First-principles data

We ran PBEsol on the band of the Si-O stretch of O bonded to Hf and Si (mixed with the Hf-O stretch of O bonded to Hf and Si; one mode per cell) at the reacting site before the step O-HfCl3* + HCOOH → O-HfCl2(O2CH)* + HCl (earlier: HfCl4 binds at O-H and loses Cl as HCl) on α-cristobalite SiO2(101) slab bearing 4.9 single silanols (≡Si-OH) per square nanometer of surface (1.6 nm² surface cell) (remark: not checked against measurements) and found that its infrared intensity per cell for polarization perpendicular to the surface is 370 km/mol.